With PBEsol + Boltzmann transport with a constant mean free path, we obtain for Lu2MgGe2 (P4/mbm, #127) (at the r2SCAN equilibrium geometry) (remark: the same calculation in r2SCAN missed its lab check) a 295 K ordinary Hall coeff. (low field, B along a, − for electrons, + for holes) of -0.940 ×10⁻¹⁰ m³/C, a RH (ordinary, B → 0, B ∥ c, T = 295 K, negative if electron-like) of 15.3 ×10⁻¹⁰ m³/C and a direction-averaged ordinary low-field Hall coefficient RH at 295 K (negative for electrons) of 4.48 ×10⁻¹⁰ m³/C.
Calculations on a shorted capacitor of tetragonal (P4mm) BaTiO3 (001) between Pt(001) electrodes (17 cation planes thick, ending in BaO, at -1% biaxial strain, fcc Pt strained to fit the film, abrupt single-domain model) with HSE06 band edges on the r2SCAN+rVV10 line-up (remark: this method missed its lab check) yield an electron injection barrier at the electrode from which the polarization points away of 0.90 eV, a conduction-band offset from the electrode Fermi level (P toward the interface) of 1.36 eV, a p-type SBH (polarization away from the interface) of 2.48 eV and a Schottky barrier for holes ΦBp (P toward the contact) of 2.02 eV.
Calculations on an O atom (bonded to 2 In and 1 Ga at 1.82 to 2.12 Å) in reduced-density amorphous InGaZnO4 (ρ = 5.24 g cm⁻³) (quenched, defect-free, sample ID 4) with r2SCAN with semicore states (remark: such values missed their lab check; a learned potential made the glass) yield a NQCC C_Q for ¹⁷O of 5.65 MHz.
Calculations on the reaction Al(Me-amd)* → Al* + Me-amd* on Al/Ir-terminated IrAl(110) (Me-amd: N,N'-dimethylacetamidinate) with RPBE//rev-vdW-DF2 (remark: this method puts whole depositions too far uphill) yield a reaction energy relative to isolated adsorbed species, without coadsorbate interactions of 1.64 eV.
Calculations on Ti(CH3)Cl3 on the Si-terminated (021) facet of TiSi2 in the C49 structure (axis convention a < c < b) with optB88-vdW//rev-vdW-DF2 (remark: the same calculation in rev-vdW-DF2 missed its lab check) yield an E_ads (negative if bound) of -0.57 eV and a formation energy relative to Ti(s), CH4(g), HCl(g) and H2(g) of -3.74 eV.
Calculations on RuO4 adsorbed on a full inhibitor layer of (dimethylamino)trimethylsilane (bound by SiMe3(NMe2) + H* → SiC3H9* + C2H7N; 2.8 per nm²), less one molecule per cell, on amorphous SiO2 with 4.1 OH per nm² (1.45 nm² cell) with HSE06-D3(BJ)//r2SCAN+rVV10 (remark: not checked against measurements; one patch of a glass that a learned potential made; the slab has a lower form) yield a molecular ΔE_ads (negative for binding) of -0.52 eV.
With transition-state theory on rev-vdW-DF2//r2SCAN+rVV10, we obtain for the reaction N-Ta(NMe2)4* + NH3 → N-Ta(NH2)(NMe2)3* + HNMe2 (co-reactant's ligand exchange; following N-H* + Ta(NMe2)5 → N-Ta(NMe2)4* + HNMe2; the grafted Ta is bonded to one NH of the surface) on β-Si3N4(0001) with 6.0 NH2 and 6.0 NH per nm² (1.50 nm² cell) (remark: r2SCAN+rVV10 missed its lab check on barriers) a common logarithm of the rate constant in s⁻¹ for the adsorbed reactant to cross the barrier at 300 °C of 3.8 and a common logarithm of the rate constant in s⁻¹ for the adsorbed reactant to cross the barrier at 400 °C of 4.8.
Calculations on GaN (P63mc) (wurtzite structure, in shear on (10-10) along [-12-10], other stresses relaxed) with RPBE yield a true shear stress at a shear strain of 1.4% of 1.44 GPa, a true shear stress at a shear strain of 3.5% of 3.57 GPa, a true shear stress at a shear strain of 7% of 6.98 GPa, a true shear stress at a shear strain of 10.5% of 10.1 GPa, a true shear stress at a shear strain of 14% of 12.9 GPa and a true shear stress at a shear strain of 17.5% of 15.2 GPa.